At the DFT-r2SCAN level, a free-standing 0.55 nm thick (001) film of ZrSi2 (Cmcm) (3 atomic layers) shows a DOS at EF of 0.456 states/(eV atom).
At the binary-encounter-Bethe (BEB) theory on G0W0 levels//ωB97X-D3(BJ) level, gaseous ScCl2(SH) (name: dichloro(sulfanyl)scandium) (remark: not checked against measurements) shows a 12 eV total electron ionisation (EI) cross-section of 0.382 Å², a 15 eV total electron ionisation (EI) cross-section of 2.66 Å², a 20 eV total electron ionisation (EI) cross-section of 6.39 Å², a 30 eV total electron ionisation (EI) cross-section of 10.9 Å², a 50 eV total electron ionisation (EI) cross-section of 14.1 Å² and a 70 eV total electron ionisation (EI) cross-section of 14.5 Å².
According to PBEsol on r2SCAN geometries, an excess Ir atom in non-crystalline Ta2O5 (-1 charge state, Fermi level at the middle of the gap, averaged over supercells using the most stable site in each) (remark: not checked against measurements; a learned potential made the glass) has an E_sol (ref. bulk Ir) of 3.83 eV and a solution energy relative to an isolated Ir atom of -4.54 eV.
According to rev-vdW-DF2 on r2SCAN+rVV10 geometries, one Y atom on suspended single-layer 1T-PtSe2 with a closest-spaced pair of V_Se, one per face (remark: not checked against measurements; a trap on the path costs more to leave; leaving the opening costs more) has an out-of-plane migration barrier through the layer from the landing site of 0.58 eV.
At the r2SCAN with half a core hole level, an O atom (neighbours Zn at 1.99 Å (which has 4 O), Zn at 2.07 Å (3 O), In at 2.11 Å (5 O), In at 2.22 Å (6 O); 3.22 Å from the defect) at an O vacancy (charge 0; the missing O was bonded to 4 Zn; nearest metals Zn at 1.6 Å, Zn at 1.7 Å, Zn at 1.8 Å, Zn at 1.8 Å and Ga at 3.5 Å) in amorphous indium gallium zinc oxide with an atomic ratio of In:Ga:Zn = 1:1:4 (convolved with a 1 eV broadening function, energies calibrated on the observed peak of ZnO) (remark: such values missed their lab check; a learned potential made the glass) shows an O K-edge absorption onset at a cross section of 0.25 Mb of 531.46 eV, a normalized first moment of the O K-edge XAS spectrum over 528–548 eV of 538.62 eV, a photon energy of the 1st of 4 absorption maxima at the oxygen K edge of 533.1 eV, an O K-edge photoabsorption peak location (no. 2 of 4) of 535.8 eV, a photon energy at the 3rd of 4 O K-edge absorption maxima of 540.2 eV and an E_peak (O K-edge XAS, peak 4 of 4) of 542.4 eV.
At the harmonic transition-state theory on rev-vdW-DF2 level, the reaction Rh(C2H4)2(acac)* → Rh(C2H4)(acac)* + C2H4* on Rh(211) precovered with 7.9 NH per nm² (1.78 nm² cell, acac: acetylacetonate) (remark: this method missed its lab check on clean surfaces' barriers; a lower path, on which other bonds change too, may exist; may be too fast, as any rise to the separated fragments isn't counted) shows a log10 of the forward rate constant in s⁻¹ at 200 °C of -4.4, a log10 of the forward rate constant in s⁻¹ at 300 °C of -1.1, a log10 of the forward rate constant in s⁻¹ at 400 °C of 1.2 and a log10(reaction probability per collision from the gas) at 300 °C, site blocking by the layer ignored of -8.9.
According to LAK on r2SCAN geometries, a Ga atom (bonded to 5 O; to 4 O without the defect; 3.87 Å from the defect) at an O vacancy (charge 0; the missing O was bonded to 3 Ga; nearest metals Ga at 1.9 Å, Ga at 2.2 Å, Ga at 2.4 Å, Ga at 2.6 Å and Ga at 3.9 Å) in a-InGaO (In:Ga = 1:5) (remark: such values missed their lab check; a learned potential made the glass) has a ⁷¹Ga quadrupole coupling C_Q (eQV_zz/h) of 14.4 MHz.
At the r2SCAN+rVV10//rev-vdW-DF2 level, the reaction 5 Mo(CO)6(g) + 3 SiCl4(g) + 6 H2(g) → Mo5Si3(s) + 30 CO(g) + 12 HCl(g) (remark: this method missed its lab check, putting depositions too far uphill) shows a ΔEel for the reaction of 32.43 eV, a Gibbs free energy of reaction at 200 °C and 1 bar partial pressure of each gas of 11.29 eV, a Gibbs free energy of reaction at 300 °C and 1 bar partial pressure of each gas of 7.22 eV and a Gibbs free energy of reaction at 400 °C and 1 bar partial pressure of each gas of 3.22 eV.